amorphous InGaZnO$_4$ (a-InGaZnO$_4$), O atom (bonded to 1 In, 1 Ga and 1 Zn; to 1 In, 1 Ga and 2 Zn without the defect; 2.66 Å from the defect) at an O vacancy holding one H (charge +1; as H on metal; the missing O was bonded to 1 In, 1 Ga and 1 Zn; nearest metals Ga at 1.7 Å, Zn at 2.1 Å, In at 2.3 Å, Zn at 2.8 Å and Zn at 3.0 Å)
functional: r²SCAN
remark: such values missed their lab check; a learned potential made the glass; the sign means little, as η is near 1
¹⁷O NMR quadrupolar coupling parameter C_Q: 2.61 MHz
electric-field-gradient (EFG) asymmetry η: 0.92